Pca2₁ HfO2 with 12.5% Ti on the cation sites, (111) film at 0% biaxial strain, one quasi-random Hf28Ti4O64 cell
functional: r2SCAN+rVV10
mean anion polar displacement (fluorite reference): 0.280 Å

HfO2:Y (Pca2₁, 6.25% cation-site substitution, 1.56% of O sites vacant for charge balance), (111) film at 0% biaxial strain, one quasi-random Hf30Y2O63 cell
functional: r2SCAN+rVV10
mean anion polar displacement (fluorite reference): 0.271 Å
half the trace of the in-plane stress tensor (tensile positive): 0.3 GPa